Simulation summary

We ran rev-vdW-DF2 on a Zr dopant on a Hf site in Sc₃HfPd₄ in R-3m, rhombohedral (substituted fraction x = 1/4) (remark: doubtful: it includes the strain energy of another functional's geometry) and found that its substitution energy is 0.2 eV.

When a Pt dopant on an Ir site (site 1 of 3) in Ca₂Ir₄InGe₃ in C222, orthorhombic (substituted fraction x = 1/12) is calculated with BLYP (remark: doubtful: it includes the strain energy of another functional's geometry), the substitution energy is -0.2 eV.

When a Si dopant on a Ga site in Y₂GaTe in C2/c, monoclinic (substituted fraction x = 1/10) is calculated with r2SCAN+SOC (remark: doubtful: it includes the strain energy of another functional's geometry), the substitution energy is -0.3 eV.

We ran PBEsol on a Se dopant on a Sb site (next to 3 Al, 1 In and 2 Sb) in In₂AlSb₃ in P1, triclinic (substituted fraction x = 1/18) and found that its substitution energy is -0.4 eV.

When W substituting for Mn in B2 NiMn in Pm-3m (1 in 16) is calculated with MACE-MPA-0 (machine-learned potential), the substitution energy is 0.8 eV.

We ran r2SCAN on a Si dopant on an In site in tetragonal AgInS₂ (substituted fraction x = 1/8) and found that its substitution energy is 1.3 eV.

When a Hg dopant on a Tl site (site 1 of 2) in RbTl₂InBr₄ in P2/m, monoclinic (substituted fraction x = 1/8) is calculated with r2SCAN (remark: doubtful: a missing or small moment may come from starting with too little spin, or none), the substitution energy is 1.6 eV.

When a Sn dopant on a Cr site in MgCr₃VS₈ in R3m, rhombohedral (substituted fraction x = 1/6) is calculated with MACE-MPA-0 (machine-learned potential), the substitution energy is 0.7 eV.

We ran r2SCAN+rVV10 on Ni substituting for Ti in TiSi2 in P3212 (1 in 9) and found that its substitution energy is 2.0 eV.

When a Sn dopant on a Ge site in Y₅Ge₃ in P6₃/mcm, hexagonal (substituted fraction x = 1/12) is calculated with HSE06, the substitution energy is 0.3 eV.

We ran LDA on a C dopant on a N site in MAX-phase Zr₂InN (substituted fraction x = 1/8) (remark: doubtful: it includes the strain energy of another functional's geometry) and found that its substitution energy is 2.2 eV.

We ran SevenNet-0 (machine-learned potential) on an I dopant on a Se site (site 3 of 3) in La₆GeSe₅ in C2/m, monoclinic (substituted fraction x = 1/15) and found that its substitution energy is 1.7 eV.

We ran HSE06 on a Sb dopant on a Bi site in La₄GeBiTe₂ in P2/m, monoclinic (substituted fraction x = 1/4) and found that its substitution energy is -0.5 eV.

We ran BEEF-vdW on a P dopant on a C site in MgLa₂CoC in P4/mmm, tetragonal (substituted fraction x = 1/6) (remark: doubtful: it includes the strain energy of another functional's geometry) and found that its substitution energy is -1.6 eV.

When a Bi dopant on a Se site in a sheet of Th₂S₂SeH₂ (substituted fraction x = 1/4) is calculated with PET-OMat-S (machine-learned potential), the substitution energy is 3.0 eV.

We ran HSE06 on a Ga dopant on an Al site in purple plague (AuAl₂) in Fm-3m, cubic (substituted fraction x = 1/16) (remark: doubtful: it includes the strain energy of another functional's geometry) and found that its substitution energy is 0.4 eV.